DFT results

RPBE gives cubic Ni<sub>3</sub>Ga in Pm-3m, #221 a net magnetic moment of 0.21 μB/atom. In the lab, Ni3Ga (Pm-3m) shows a saturation moment per atom of 0.122 μB (doped with 1 at.% Fe; printed per Fe atom, magnetization).

DFT-PBEsol gives hexagonal WCo in P-6m2, #187 a net magnetic moment of 0.21 μB/atom.